PBEsol run on trigonal Ga3In3P5As (space group P3m1, trigonal), uniaxial [1-100] strain of +1% finished: total energy per atom referenced to zero strain = 0.696 meV/atom, σ_uniaxial (tensile > 0) = 1.011 GPa
HSE06 run on tetragonal Hg2PdTa (space group P4/mmm, tetragonal) finished: N(E) within ~0.2 eV of E_F = 0.650 states/eV per atom, average electron speed at the Fermi level = 5.424 10⁵ m/s
PET-MAD-S 1.6 (machine-learned potential) run on cubic PtAsS (space group P2_13, cubic) finished: atomic volume = 18 Å³/atom
PET-OMAD-S (machine-learned potential) run on Ga2AlB2P5 (space group R3m), -1% uniaxial strain along [0001] finished: atomic volume = 16 Å³/atom